BLYP gives an isolated sheet of molybdenum diselenide (MoSe2) an ionization potential (IP) of 5.15 eV.
PBEsol gives the (11-20) surface plane of AlBNP (P3m1) (11.1 Å thin film) an ionization potential (IP) of 5.00 eV.
r²SCAN+D3(BJ) gives an isolated sheet of In3GaSe4 (Pm) (2-layer slab) (remark: doubtful) an ionization potential (IP) of 5.98 eV.
PBEsol gives the (100) surface of K2S3 (Cmc21) (14.3 Å film) an ionization potential (IP) of 4.75 eV.
PBE gives Si substituting for Bi in a sheet of Bi2Te3 (7.14% Si) an ionization potential (IP) of 4.99 eV.
r²SCAN gives the (11-20) surface of MgHgTe2 (R3m) (4.6 Å film) an ionization potential (IP) of 5.70 eV.
HSE06@PBE predicts that the (0 1 0) surface plane of orthorhombic barium chloride (9.4 Å thin film) has an ionization potential (IP) of 7.86 eV.
PBE+D3 gives the (1 0 0) surface plane of Al5P3As2 (Imm2) (7.9 Å thin film) an ionization potential (IP) of 5.75 eV.
r²SCAN gives the (010) surface of orthorhombic Ag2SO4 (Fddd) (14.2 Å film) an ionization potential (IP) of 6.34 eV.
PBE+D3(BJ) predicts that an isolated sheet of tetragonal bismuth oxyiodide (P4/nmm) (1 monolayer) has an ionization potential (IP) of 6.26 eV.
PBEsol predicts that the (110) surface of zinc-blende CuCl (F-43m) (3.8 Å film) has an ionization potential (IP) of 4.74 eV.
PBE predicts that the (1 0 0) surface plane of β-GaAlO3 (C2/m) (5.9 Å thin film) has an ionization potential (IP) of 6.83 eV.
PBE+D3 gives the (100) surface of BaTe3 (P-421m) (15.8 Å film) an ionization potential (IP) of 4.95 eV.
r²SCAN predicts that an isolated sheet of 1T-hafnium disulfide (2-layer slab) has an ionization potential (IP) of 6.64 eV.
LDA gives a (0001) slab of silica (SiO2) (thickness t ≈ 13 Å) an ionization potential (IP) of 8.70 eV.
PW91 gives the (0001) surface plane of β-silicon nitride (5.9 Å thin film) an ionization potential (IP) of 6.20 eV.